First-principles data

Within CCSD(T)//ωB97X-D3(BJ), the gas-phase dissociative ionization e⁻ + AlH2(NMe2) → AlH(NMe2) + H⁺ + 2 e⁻ (remark: not checked against measurements) is found to have a thermodynamic threshold energy at 0 K of 17.25 eV.